{"formula": "cubic Y2O3", "case": "Zr_{Y} center, charge +1, on the Y site with 6 O at 2.25 to 2.33 Å, atom: Y with 6 O at 2.25 to 2.37 Å, 3.5 Å from the defect", "xc": "PBEsol ΔSCF on r²SCAN geometries", "remark": "such values missed their lab check, which had only other elements", "Y 3d binding energy shift with respect to the corresponding site in the pristine bulk [eV]": 0.34, "Y 3d BE shift referenced to the mean over Y sites in the pristine host [eV]": 0.42}